HSE06+D3(BJ)//r²SCAN+rVV10 run on cluster of 4 Fe atoms on pristine, unpassivated wurtzite ZnO(10-10), most stable configuration found, no reaction with the surface (remark: the same calculation in r2SCAN+rVV10 missed its lab check; rests on an intact structure that is metastable against reacting with the surface; the program warned about an electronic state; the flat form isn't level) finished: energy to split into adsorbed clusters of 2 and 2 atoms = 0.79 eV